crystal, system, functional, remark, result
amorphous In-Ga mixed oxide with a molar In-to-Ga ratio of 1:2, "Ga atom (bonded to 5 O; 3.85 Å from the defect) at an O vacancy holding one H (charge +1; as H on metal; the missing O was bonded to 1 In and 2 Ga; nearest metals Ga at 1.9 Å, Ga at 2.0 Å, In at 2.3 Å, In at 3.3 Å and Ga at 3.5 Å)", HSE06 on r²SCAN geometries, such values missed their lab check; a learned potential made the glass, quadrupole coupling C_Q of ⁷¹Ga 12.4 MHz
amorphous In-Ga-Zn oxide (In:Ga:Zn = 1:1:4), "O atom (neighbours Ga at 1.89 Å (which has 4 O), Zn at 1.96 Å (4 O), Zn at 2.04 Å (4 O), Zn at 2.09 Å (5 O); 2.46 Å from the defect) at an O vacancy (charge +2; the missing O was bonded to 1 In and 3 Zn; nearest metals Zn at 2.0 Å, Zn at 2.3 Å, In at 2.4 Å, Zn at 2.6 Å and Zn at 3.3 Å), 1 eV broadening, energy scale calibrated to ZnO's measured peak", r²SCAN with a full core hole, not checked against measurements; a learned potential made the glass, peak cross-section of the O K-edge absorption (1st of 2 peaks) 1.30 Mb; peak cross-section of the O K-edge absorption (2nd of 2 peaks) 0.37 Mb
amorphous Ga-Zn mixed oxide with a molar Ga-to-Zn ratio of 1:5, "O atom (bonded to 4 Zn; 2.91 Å from the defect) at an O vacancy holding two H (charge +2; as one H on metal and a hydroxyl; the missing O was bonded to 4 Zn; nearest metals Zn at 2.1 Å, Zn at 2.2 Å, Zn at 2.3 Å, Zn at 2.8 Å and Zn at 3.7 Å)", r2SCAN meta-GGA, "not checked against measurements; a learned potential made the glass; without the cell's charged background, about 0.2 eV higher per unit of positive charge; with the core hole its sign may differ", initial-state O 1s binding-energy shift (relative to its element's mean in the defect-free film) -0.05 eV; initial-state O 1s binding-energy shift (relative to the same atom without the defect) 0.21 eV
antimony-doped SiGe (F-43m) with a dopant concentration of 7.3×10²⁰ atoms/cm³ (3.12% of the germanium replaced), "ordered alloy, periodically repeated neutral dopants, lattice constants fixed at the undoped r2SCAN values, no SOC", LAK on r²SCAN geometries, not checked against measurements, Fermi level above the conduction band edge 0.220 eV
zinc blende GaN co-doped with 33.3% Mg and 16.7% Nb on the cation sites, "zero stress, one Ga24Mg16Nb8N48 special quasirandom structure (SQS)", DFT (PBEsol), not checked against measurements, lattice constant a 4.625 Å
indium-doped wurtzite Al0.67Sc0.33N (4.17% of cation sites), "zero stress, one Al30Sc16In2N48 special quasirandom structure (SQS)", HSE06 hybrid DFT, -, static permittivity perpendicular to c (at fixed strain) 9.35; static permittivity along c (at fixed strain) 12.82
"slab model of the cubic HfO2 (110) surface (Fm-3m, free-standing, 3 cation layers)", "both faces clean, not allowed to lower its symmetry", LDA on r²SCAN+rVV10 geometries, not checked against measurements, energy of the crystal that it was cut from relative to the bulk monoclinic (P21/c) phase 166.0 meV per cation
"thermal ALD of NbSi2 on Si-terminated NbSi2(10-12) from NbBr5, then Si2Cl6, then H2", "doses: 10 Pa for 2 s then 100 Pa for 10 s then 100 Pa for 10 s, with 5 s purges", a mean-field microkinetic model on RPBE//rev-vdW-DF2 (worse than guessing on published processes), "this model missed its lab check; some by-products' volatility is assumed; saturation is unsure, as dense layers rebuild the surface; etching; that may be false, as this functional puts deposition too far uphill; the amount may depend on the film's assumed reach", net Nb growth per cycle (200 °C) -4.1 atoms/nm²; net Si growth per cycle (200 °C) -8.3 atoms/nm²; net Nb growth per cycle (300 °C) -5.0 atoms/nm²; net Si growth per cycle (300 °C) -10 atoms/nm²; net Nb growth per cycle (400 °C) -5.0 atoms/nm²; net Si growth per cycle (400 °C) -10 atoms/nm²
Mg-doped wurtzite GaN with 18.8% cation substitution and compensating N vacancies on 6.25% of N sites, "zero stress, one Ga39Mg9N45 special quasirandom structure (SQS)", HSE06 hybrid DFT, not checked against measurements, longitudinal sound speed along c at open circuit 7.68 km/s
gas-phase dissociative ionization e⁻ + AlCpCl → AlCl⁺ + Cp + 2 e⁻, -, ωB97M-V//ωB97X-D3(BJ), not checked against measurements, thermochemical threshold energy at 0 K 10.74 eV
TMS-functionalized α-cristobalite SiO2(101) with 2.4 O-TMS and 2.4 OH per nm², "C atom (in a molecule with no bond to the surface; bonded to 2 C and N) of intact adsorbed aniline, surface concentration Γ = 0.61 nm⁻²", r²SCAN+rVV10, one of several forms of this termination, shortest bond length C-C 1.39 Å; longest bond length C-C 1.40 Å; bond length C-N 1.41 Å; height above the adsorbate-free surface's top heavy atom -0.4 Å
intralayer interstitial Ni in free-standing monolayer PtSe2 (1T phase), -, HSE06 hybrid DFT, "such sites, shapes and spins missed their lab check", "distance from the Ni atom to its nearest neighbour, Se (charge -1) 2.40 Å; Bader charge of the Ni atom (charge -1) 0.73 e"